Calculated properties

Q: What does r²SCAN give for tetragonal CGeSn2 [#115] (remark: without LO-TO splitting)?
A: The highest zone-center phonon is 479 cm⁻¹.